Calculated properties

| Compound | Symmetry | Case | Method | Result |
|---|---|---|---|---|
| NaCd2InS4 | Amm2, #38 | - | B1WC | threshold energy for strong absorption (10 per micrometer) 3.284 eV; R(589 nm) 17.74 %; refractive index at a wavelength of 589 nm 2.442; 589 nm extinction coefficient 0.163; refractive index at a wavelength of 193 nm 2.327; 193 nm extinction coefficient 1.322 |
| BeAu2GeSe4 | Ama2, #40 | - | MACE-MPA-0 (machine-learned potential) | volume per atom 24.0 Å³ per atom |
| BaLaTi2N5 | P4/mmm, #123 | in the unit cell of BaLaTi2O5 | r2SCAN | DOS near EF (about ±0.2 eV) 0.597 states/eV per atom; Voigt–Reuss–Hill shear modulus 82.91 GPa; E_VRH 217.2 GPa; C11 318.3 GPa; C12 155.7 GPa; C13 126.6 GPa |
| Nb6Fe7 | R-3m, #166 | - | r2SCAN | DOS near EF (about ±0.4 eV) 0.923 states/eV per atom; spin polarisation in the vicinity of the Fermi level 5.73 %; largest atomic spin magnetic moment 2.398 μB |